DFT results

Compound & Case & Functional & Remark & Result \\
\hline
ZnO:Nb (P6₃mc) with [Nb] = 8.8×10²⁰ cm⁻³ (2.08% of Zn sites) & periodic array of neutral dopants, at the undoped r2SCAN lattice, site symmetry m, no spin-orbit coupling & r²SCAN & not checked against measurements; another form is close in energy, and other methods may prefer it & rms electron–defect scattering matrix element of the dopant multiplied by supercell volume Ω, for q = 0.60 Å⁻¹ at 1.05 eV from the conduction band edge 17 eV Å³ \\
hydroxylated monoclinic HfO2(-111), with 2.3 terminal OH and 2.3 bridging OH per nm² & N atom (bonded to 2 C and Hf, and to Hf of the surface; one of 2 alike) of intact adsorbed Hf(NEtMe)4, coverage 0.76 per nm² & r2SCAN ΔSCF on r2SCAN+rVV10 geometries & not checked against measurements & change in N 1s binding energy from its value for N bonded to 2 C and one Hf in tetrakis(ethylmethylamido)hafnium(IV) vapour -0.12 eV; N 1s initial-state shift vs. N bonded to 2 C and Hf in TEMAHf vapor 0.99 eV; N 1s BE shift due to core-hole screening, relative to N coordinated by 2 C and Hf in gas-phase TEMAH -1.11 eV \\
gas-phase reaction [Mo(OEt)4]2 → 2 Mo(OEt)4 & - & a collision-limit estimate on PBE0-D3(BJ) & not checked against measurements; a ground state's spin is unsure & upper-bound log10 k(p→∞) at 200 °C, with k in s⁻¹ 1.2; upper-bound log10 k(p→∞) at 300 °C, with k in s⁻¹ 4.8; upper-bound log10 k(p→∞) at 400 °C, with k in s⁻¹ 7.2 \\
CH$_{2}$CCHCCH adsorbate on Mo(110) & - & detailed balance with unit sticking on rev-vdW-DF2 & this method missed its lab check on binding energies & log10 of the rate constant for desorption in s⁻¹ at 200 °C -44.0; log10 of the rate constant for desorption in s⁻¹ at 300 °C -32.8; log10 of the rate constant for desorption in s⁻¹ at 400 °C -25.0 \\
H-covered Si(001)-2×1, with its top two layers of Ge & reaction H* + H* → H2(g) (recombinative desorption; both atoms leave one Ge atom) with both atoms from the first of two neighbouring top atoms that aren't dimerised (GeH-H and GeH-H), 2.36 nm² surface cell & ωB97M-V//r2SCAN+rVV10 & not checked against measurements & net reaction energy to the desorbed, separated products 1.03 eV; reaction energy to the adsorbed products, before desorption 1.20 eV \\
low-density non-crystalline InGaZnO$_{4}$ (mass density 5.24 g/cm³) & O atom (bonded to 1 In, 1 Ga and 1 Zn at 1.83 to 2.14 Å), defect-free, melt-quenched sample 3 & r2SCAN with semicore states & such values missed their lab check; a learned potential made the glass & ¹⁷O C_Q 4.70 MHz \\
Mo(NtBu)2(NMe2)2 adsorbed on Ru(0001), with a quarter layer of O in hcp hollows (2×2) & molecular adsorption, coverage 0.57 nm⁻² & r2SCAN+rVV10 & - & net Bader charge of the adsorbate 0.14 e; change in surface work function due to the adsorbate -1.52 eV \\
methyl-functionalized amorphous SiO$_{2}$ (model of SiOCH) with 2.8 Si-CH$_{3}$/nm² and 1.4 OH/nm² & Si2Cl6 adsorbed, 1.45 nm² supercell & transition-state theory on HSE06-D3(BJ)//r2SCAN+rVV10 & not checked against measurements; one patch of a glass that a learned potential made; the slab may have a lower form & activation energy for molecular desorption from the Arrhenius equation at 250 °C 0.60 eV; base-10 logarithm of the rate constant for desorption of the intact molecule in s⁻¹ at 150 °C 9.6; base-10 logarithm of the rate constant for desorption of the intact molecule in s⁻¹ at 250 °C 11.0; base-10 logarithm of the rate constant for desorption of the intact molecule in s⁻¹ at 350 °C 11.9; base-10 logarithm of the rate constant for desorption of the intact molecule in s⁻¹ at 450 °C 12.6 \\